LiScO2 [R-3m] by rigid-ion Morse (force field) → C44 30.62 GPa, largest normal-mode wavenumber at the simulation cell's Brillouin-zone center 708.7 cm⁻¹, Poisson's ratio (Voigt–Reuss–Hill average) 0.316, polycrystalline P-wave velocity 7.510 km/s, polycrystalline transverse sound velocity 3.892 km/s, θ_D from the mean sound velocity 598.2 K
TiLaSO₆ [P312] by MACE-MPA-0 (machine-learned potential) → C44 55.70 GPa
GeSiS4 [I-4] by PET-OMat-S (machine-learned potential) → C44 23.34 GPa, Poisson's ratio (Voigt–Reuss–Hill average) 0.206, polycrystalline P-wave velocity 4.098 km/s, polycrystalline transverse sound velocity 2.495 km/s, θ_D from the mean sound velocity 282.6 K
rubidium azide [P4/mmm] by DFT-LDA → C44 -3.07 GPa
Fe₅Pd₄Pt intermetallic [P4/mmm] by PET-OMat-S (machine-learned potential) → C44 99.36 GPa, Poisson's ratio (Voigt–Reuss–Hill average) 0.278, polycrystalline P-wave velocity 4.830 km/s, polycrystalline transverse sound velocity 2.680 km/s, θ_D from the mean sound velocity 370.2 K
PbSi₇C₈ [P3m1] by DFT-LDA → C44 127.5 GPa, Poisson's ratio (Voigt–Reuss–Hill average) 0.194, polycrystalline P-wave velocity 9.419 km/s, polycrystalline transverse sound velocity 5.803 km/s, θ_D from the mean sound velocity 855.9 K
zinc silicon nitride [P3m1] by CHGNet 0.3.0 (machine-learned potential) → C44 49.60 GPa, Poisson's ratio (Voigt–Reuss–Hill average) 0.356, polycrystalline P-wave velocity 6.807 km/s, polycrystalline transverse sound velocity 3.221 km/s, θ_D from the mean sound velocity 488.2 K
CdZn₂Te₃ (cadmium zinc telluride) [P3m1] by SevenNet-l3i5 (machine-learned potential) → C44 14.11 GPa
Ti₂IrCu intermetallic [P4/mmm] by MACE-MPA-0 (machine-learned potential) → C44 75.37 GPa, Poisson's ratio (Voigt–Reuss–Hill average) 0.409
scandium aluminate [R32], ordering with R32 symmetry, 88% of pairs unlike by rigid-ion Morse (force field) → C44 96.62 GPa, largest normal-mode wavenumber at the simulation cell's Brillouin-zone center 863.8 cm⁻¹, configurational energy relative to the ordered R32 structure containing 75% unlike pairs 1.669 meV atom⁻¹, Poisson's ratio (Voigt–Reuss–Hill average) 0.309, polycrystalline P-wave velocity 9.776 km/s, polycrystalline transverse sound velocity 5.139 km/s [lab value: ScAlO3 (Pnma): transverse speed of sound = 4.86 km/s (polycrystal, bulk density 4.15 g/cm3); ScAlO3 (perovskite, Pnma): longitudinal speed of sound = 10.08 km/s (isotropic aggregate value)]
CaF2-type platinum dialuminide by DFT (PBE) → C44 41.35 GPa
Sn₃Ge₂ (tin germanide) [P4/mbm] by PET-OMat-S (machine-learned potential) → C44 18.10 GPa, Poisson's ratio (Voigt–Reuss–Hill average) 0.391, polycrystalline P-wave velocity 3.090 km/s, polycrystalline transverse sound velocity 1.305 km/s, θ_D from the mean sound velocity 150.9 K